DFT results

Compound & Symmetry & Case & Theory & Remark & Result \\
\hline
substitutional Cl on the Cu sublattice at the (211) twin boundary in θ-CuAl₂ & - & substituting on the most open Cu site, one solute atom per 0.74 nm² & DFT-r2SCAN & not checked against measurements; the solute relaxes over 1 Å off that site & impurity segregation energy with respect to a substitutional lattice site in bulk CuAl₂ (negative if bound) -0.16 eV \\
the aqueous cleavage of the Si-F bond of Si(OSiH3)2(OH)-F (a cluster model of fluorinated SiO2) by OH⁻ & - & 3 further explicit waters, etchant at 1 mol/L, associative path & r2SCAN-D4/SMD//B3LYP-D4 & this method missed its lab check & G_rel of the reactant complex (RC) at 25 °C, with the infinitely separated reactants set to zero -30.4 kJ/mol; Gibbs free energy of the first transition state (Si-O bond formation and 2 H transfers) relative to the separated reactants at 25 °C 26.6 kJ/mol; G(adduct intermediate) − G(separated reactants) at 25 °C -23.2 kJ/mol; Gibbs free energy change ΔG on going from the separated reactants to the second TS (Si–F scission) at 25 °C -16.2 kJ/mol; relative free energy of the product complex (PC) at 25 °C, with the sum of the isolated reactants set to zero -38.9 kJ/mol \\
reaction Mo(CH2CHCH2)Cp(CO)2(g) + 3 CH3OH(g) → Mo(s) + 8/3 CH3CHCH2(g) + 3 HCHO(g) + 2 CO(g) & - & - & RPBE//rev-vdW-DF2 & this method missed its lab check, putting depositions too far uphill & electronic reaction energy ΔEr 3.06 eV; free energy change of the reaction at 200 °C, 1 bar of each gas -0.28 eV; free energy change of the reaction at 300 °C, 1 bar of each gas -0.89 eV; free energy change of the reaction at 400 °C, 1 bar of each gas -1.49 eV \\
amorphous Al2O3 with 7.2 OH per nm² & - & reaction ZnEt2 → ZnEt* + Et* (ZnEt2 = diethylzinc), 1.11 nm² cell & optB88-vdW//r2SCAN+rVV10 & not checked against measurements; one patch of a glass that a learned potential made; other bonds change too; the product is barely a minimum; the slab has a lower form & final-state energy with products adsorbed, relative to reactants at infinite separation 0.21 eV \\
monoclinic ZrO₂ & P2₁/c & tin-on-zirconium substitution (Sn_Zr), charge +1, spin 1/2, about C1 symmetry, nucleus: Sn with 7 O at 2.03 to 2.41 Å, part of the defect, 2.17 Å from the atom with the most spin & DFT-HSE06 & the isotropic part lacks core polarization & a_iso(¹¹⁹Sn) 135 MHz; axial hyperfine parameter b(¹¹⁹Sn) in A∥ = a + 2b 5.42 MHz \\
gaseous MnO3 & - & name: manganese trioxide & CCSD(T)//ωB97X-D3(BJ) & not checked against measurements; spin-contaminated & vertical electron affinity (VEA) 3.68 eV; adiabatic electron affinity Eea 3.85 eV \\
alpha-cristobalite SiO₂ (101) surface, single silanol coverage 4.9 /nm² & - & reaction O-MoCl4* + N2H4 → O-MoCl3(NHNH2)* + HCl (co-reactant's ligand exchange; following O-H* + MoCl5 → O-MoCl4* + HCl; the grafted Mo is bonded to one O of the surface), 1.63 nm² cell & transition-state theory on rev-vdW-DF2//r2SCAN+rVV10 & r2SCAN+rVV10 missed its lab check on barriers; a lower path may exist & log10(rate/s⁻¹) per free site from the gas at 1 Torr, 400 °C 2.3; log10[k(100 °C)/s⁻¹], starting from the adsorbed state -3.9; log10[k(200 °C)/s⁻¹], starting from the adsorbed state -0.5; log10[k(300 °C)/s⁻¹], starting from the adsorbed state 1.7; log10[k(400 °C)/s⁻¹], starting from the adsorbed state 3.3 \\
gas-phase dissociative electron attachment e⁻ + Zr(NH2)(NMe2)2 → Zr(NH2)(NMe2) + NMe2⁻ & - & - & B2GP-PLYP-D3(BJ)//ωB97X-D3(BJ) & not checked against measurements; a ground state's spin is unsure & minimum energy thermochemically required for the reaction at 0 K 3.65 eV \\
CHNH2 adsorbed on Si-terminated PtSi(011) (axes b < a < c) & - & - & rev-vdW-DF2 & - & shortest C–Si bond length between adsorbate and surface 1.85 Å; d(C–H) in the adsorbate 1.10 Å; d(C–N) in the adsorbate 1.32 Å; d_max(N-H) within the adsorbate 1.03 Å \\
dissociation of adsorbed CH₃CH(C)CH₃ into adsorbed CH₃C(C)CH₃ and an adsorbed H atom on Al-terminated γ-TiAl(110) & - & - & harmonic transition-state theory on r2SCAN+rVV10//rev-vdW-DF2 & the same calculation in rev-vdW-DF2 missed its lab check on barriers; the slab's lower magnetic state isn't used & log10 of the forward rate constant in s⁻¹ at 200 °C 4.5; log10 of the forward rate constant in s⁻¹ at 300 °C 6.1; log10 of the forward rate constant in s⁻¹ at 400 °C 7.2; lg(k_rev/s⁻¹) at 300 °C, site-normalised, unit coverages 4.8 \\
pair of neutral V and Pd atoms in vacuum & - & lowest electronic state found, spin-unrestricted & scalar-relativistic r2SCAN & - & ⟨S²⟩ value at R = 0.6 Å 3.77; ⟨S²⟩ value at R = 0.7 Å 3.78; ⟨S²⟩ value at R = 0.8 Å 3.79; ⟨S²⟩ value at R = 0.9 Å 3.80; ⟨S²⟩ value at R = 1 Å 3.81; ⟨S²⟩ value at R = 1.1 Å 3.80 \\
Si₀.₇₅Ge₀.₂₅(001) channel strained to Si with HfO₂/SiO₂ as gate dielectric & - & added P atom (bonded to 1 O at 1.66 Å, 1 Si at 2.29 Å and 1 Ge at 2.33 Å; 0.5 Å into the Si0.75Ge0.25 from the Si0.75Ge0.25/SiO2 interface at the channel's upper face) at a Si dangling bond (backed by one Ge, one O and one Si) with P in place of the Si (charge 0; 0.5 Å into the Si0.75Ge0.25 from the Si0.75Ge0.25/SiO2 interface at the channel's upper face) in a stack & DFT-HSE06 & one small model of the interface; the alloy is an ordered stand-in & IAO atomic charge of phosphorus in the electronic ground state 0.37 e \\